Simulation summary

monoclinic NiAg$_{2}$K$_{3}$Br$_{9}$ (P2$_{1}$/m, monoclinic) by r²SCAN+U+rVV10 => magnetic moment per atom 0.00 Bohr magnetons per atom
AgRhBr4 (C2/m) by r²SCAN+rVV10 => hole DOS mass m$_{dh}$ 1.3 m_0, VB effective density of states at 300 K 3.8e+19 per cm³, energy spacing of the two uppermost valence bands 0.53 eV
orthorhombic Al$_{4}$Zn$_{2}$Ca (Cmmm, orthorhombic) by DFT (r2SCAN) => magnitude of e²qQ/h at the Zn site 5.19 MHz, highest ν$_{NQR}$(Zn) 1.51 MHz
tetragonal AuPuSbH (P4/nmm, tetragonal) by DFT (r2SCAN) => magnetic moment per atom 0.00 Bohr magnetons per atom
orthorhombic NiFeY (Imma, orthorhombic) by DFT (r2SCAN) => interband ε$_{2}$ at 3 eV 15, interband ε$_{2}$ at 5 eV 7.0
Ba2BiPaS6 (C2/m) by r²SCAN+rVV10 shifted to the HSE06 gap => n(0) 2.64, clamped-ion dielectric permittivity ε(∞) 6.96, refractive index at 589 nm 2.91, Δn (long-wavelength limit) 0.044, refractive-index anisotropy at 589 nm 0.036, energy at which direct absorption first reaches 1 per micrometre 2.76 eV
tetragonal Pd$_{2}$Mg$_{9}$Sr (I4$_{1}$/amd, tetragonal) by DFT (r2SCAN) => average Bader volume per Sr atom 23.2 Å³, average Bader volume per Mg atom 14.1 Å³, average Bader volume per Pd atom 58.9 Å³
tetragonal Au$_{2}$SrF$_{12}$ (P$\bar{4}$m2, tetragonal) by r²SCAN+rVV10 shifted to the HSE06 gap => energy at which direct absorption first reaches 1 per micrometre 4.06 eV, computed onset–gap separation (E$_{onset}$ − E$_{gap}$) 0.16 eV, energy at which direct absorption first reaches 10 per micrometre 4.33 eV, direct optical absorption coefficient α at λ = 589 nm 0.00 per μm, maximum theoretical PV efficiency for a 0.5-micrometer-thick absorber (direct absorption only) 0.0 %